DFT results

Formula  Space group  System  Functional  on-site IFC of Mg (softest axis) [eV/Å²]  Intermediate principal on-site spring constant k_mid of magnesium [eV/Å²]  on-site spring constant k_max of magnesium in the direction of greatest stiffness [eV/Å²]
rutile SnO2  P42/mnm  Mg on Sn's site, charge -2  PBEsol  7.5  8.7  12.5